DFT results

crystal  space group  theory  remark  result
CuNi  #221  DFT-PBE  -  average v_F 2.062 10⁵ m/s; maximum local spin moment 0.204 Bohr magnetons
ZrCl  R-3m  LDA (VWN)  -  average v_F 2.379 10⁵ m/s
CoSe  P4/nmm  PBE+D3(BJ)  -  average v_F 2.293 10⁵ m/s
CrB-type ZrSi  -  DFT-PBE  doubtful  average v_F 4.902 10⁵ m/s
Cd2SSe  P4/mmm  DFT (LDA)  -  average v_F 3.837 10⁵ m/s
GaSe  P63/mmc  DFT-PBE  doubtful  average v_F 6.758 10⁵ m/s
AuPt  #187  DFT-PBEsol  -  average v_F 7.262 10⁵ m/s
ZnCuNi2  #225  DFT-PBEsol  -  average v_F 5.423 10⁵ m/s
TiSi  #65  WC  doubtful  average v_F 4.147 10⁵ m/s
TiNbRu2  Fm-3m  DFT-PBEsol  -  average v_F 3.422 10⁵ m/s
L10 AuPd  -  PBE+SOC  -  average v_F 5.169 10⁵ m/s
L12 LaSn3  Pm-3m  DFT-PBEsol  doubtful  average v_F 5.910 10⁵ m/s
Cu3Au-type Cu3Pt  -  optB88-vdW  doubtful  average v_F 5.580 10⁵ m/s
FeMnVTi  #99  DFT-PBEsol  -  average v_F 3.597 10⁵ m/s
fcc NiH  -  DFT-PBEsol  -  average v_F 4.332 10⁵ m/s
TiS  #187  DFT-PBE  -  average v_F 2.294 10⁵ m/s